Compound	System	Functional	Remark	E(neutral) − E(anion) at the optimised anion geometry (weakly bound fragments) [eV]
gaseous SeHMe	name: hydrido(methyl)selenium	CCSD(T)//ωB97X-D3(BJ)	not checked against measurements; not a one-electron transition, so may not be a spectrum's first strong band; the ion is at best metastable	2.04